DFT results

Hf2MoPd (Fm-3m), (110) surface, 11.5 Å film
functional: DFT-PBEsol
vacuum work function: 4.3 eV

Rb2AuCl (R-3m), (10-10) surface plane, film thickness 8.1 Å
functional: r2SCAN+D3(BJ)
surface energy γ: 0.3 J m-2